Hf2Ni4ZnIn (P-3m1) by MACE-MPA-0 (machine-learned potential) → lowest zone-center optical phonon frequency (negative if imaginary) 76.87 cm⁻¹
Mn2FeCo5B4 (Cm), Mn_Co^{0} (site 4 of 5), 36 atoms per supercell by optPBE-vdW → D(E) averaged from about 0.4 eV below to about 0.4 eV above EF 0.957 states/eV per atom, spin polarization ratio near the Fermi energy -12.48 %, net spin magnetic moment per cell 26.55 μ_B, max. atomic spin moment ms 2.008 μ_B
Cs2MgCrH6 (P-3m1) by r²SCAN → magnetic moment per atom 0.20 Bohr magnetons per atom
SnAsSe3 (P63mc) by r2SCAN+D3(BJ) → V/N 24.4 Å³ per atom
BaMgF4 (barium magnesium tetrafluoride), slab model of the (010) surface, ≈7-Å-thick layer by OFR2 → ionization potential 8.10 eV
Sn4S5Te3 (P3m1) by LDA → D(E) averaged from about 0.4 eV below to about 0.4 eV above EF 0.294 states/eV per atom
rock-salt InAs (Fm-3m) by r2SCAN+D3(BJ)+SOC → D(E) averaged from about 0.4 eV below to about 0.4 eV above EF 0.524 states/eV per atom
MgScNO (P4/mmm), Hf_Sc, 1 out of 8 by MACE-MPA-0 (machine-learned potential) → substitution energy 0.66 eV
AgC4N3 (silver(I) tricyanomethanide) (Ima2), ultrathin sheet, 2 monolayers by r2SCAN+D3(BJ) → harmonic mean of the directional hole effective masses 4.953 mₑ
Fe2Co3 (0001) surface (R-3m), t_film = 8.1 Å by WC → magnetic moment per atom 2.10 Bohr magnetons per atom
Ba2Pt6GaAs (R-3m) by PET-OMat-S (machine-learned potential) → elastic stiffness coefficient c44 17.25 GPa, VRH Poisson's ratio 0.381, polycrystalline longitudinal sound velocity 3.345 km s⁻¹, polycrystalline transverse sound velocity 1.468 km s⁻¹, Debye temperature derived from elastic moduli 174.8 K
Ga5NAs4 (Imm2) by PET-OMAD-S (machine-learned potential) → formation energy -0.25 eV atom⁻¹
Cd2P3I (010) surface (C2/c), t_film = 9.3 Å by r2SCAN+D3(BJ)+SOC (remark: doubtful: it includes the strain energy of another functional's geometry) → surface formation energy 0.93 J/m2
ordered Hg0.75Zn0.25Se (100) surface (I-42m), t_film = 9.0 Å by GAM → EA 5.00 eV
Pd3S (Cmcm) by OFR2 (remark: doubtful: the average over energy may be far from the value at the Fermi level itself, and can even change the other way) → D(E) averaged from about 0.4 eV below to about 0.4 eV above EF 0.557 states/eV per atom
ordered InGaSe2.5Te0.5 (P1) by PBEsol+D3(BJ) → theoretical gap between the highest occupied and lowest unoccupied levels 0.155 eV
Mo2SSe2Te (Cm) by rVV10 → harmonic mean of the directional hole effective masses 1.107 mₑ, VRH shear modulus G 27.68 GPa, Young's modulus (Voigt–Reuss–Hill average) 69.14 GPa, VRH Poisson's ratio 0.249
Nb6WRh (I4/mmm), (100) surface, 6.8 Å film by HSE12 → theoretical E_gap 0.00 eV
NbNi2 (Cmcm), (110) surface, 7.7 Å film by vdW-DF3-opt1 → D(E) averaged from about 0.2 eV below to about 0.2 eV above EF 0.694 states/eV per atom
VMo2 (I4/mmm), H_i^{0}, 27-atom supercell, Mo-rich conditions by BEEF-vdW (remark: doubtful: it includes the strain energy of another functional's geometry) → defect formation enthalpy ΔHf 0.43 eV
Sc3Ni2Ga (101) surface (P4/mmm), t_film = 12.0 Å by HISS → theoretical E_gap 0.00 eV
MgMnRh2 (P4/mmm), Rh_Mg^{0}, 32-site supercell, all Δμ = 0 relative to the elemental phases by PET-OMat-S (machine-learned potential) → defect formation enthalpy ΔHf 1.54 eV
LuPo (Fm-3m), (110) surface, 13.0 Å film by PBEsol → work function 3.51 eV
YNi2CuGa4 (R-3m), (11-20) surface, 6.1 Å film by LDA → theoretical E_gap 0.00 eV
MoSi2 (Pnma), (001) surface, 4.2 Å film by r2SCAN+SOC → D(E) averaged from about 0.2 eV below to about 0.2 eV above EF 0.327 states/eV per atom
Ba2Au3Zn4Ge (P-4m2) by r²SCAN → D(E) averaged from about 0.4 eV below to about 0.4 eV above EF 0.439 states/eV per atom
Sr2SnTe3 (C2/c) by SOGGA → theoretical E_gap 1.46 eV
ordered AlP0.8Sb0.2 (Cm) by PET-OMat-S (machine-learned potential) → V/N 22.4 Å³ per atom
ordered Cd0.8Zn0.2Se0.2Te0.8 (Cm) by vdW-DF2 → theoretical widest gap in the density of states around EF 0.364 eV, theoretical gap between the highest occupied and lowest unoccupied levels 0.364 eV
MnNiSeS3 (Cm) by rev-vdW-DF2 → magnetic moment per atom 0.39 Bohr magnetons per atom
Ti3WRu2 (P4/mmm) by PET-OMAD-S (machine-learned potential) (remark: without LO-TO splitting) → highest phonon wavenumber at q = 0 (without LO–TO splitting) 352 cm⁻¹
HfPd4Al3 (R-3m) by HSE06 → D(E) averaged from about 0.2 eV below to about 0.2 eV above EF 0.367 states/eV per atom